Q: What does RPBE give for a (210) slab of o-ZrRuP?
A: The ΔE_H (RPBE) is -0.66 eV, the ΔE_ads(OH) at the RPBE level is -1.09 eV and the ΔE(*H) − ΔE(*OH) (GGA-RPBE) is 0.42 eV.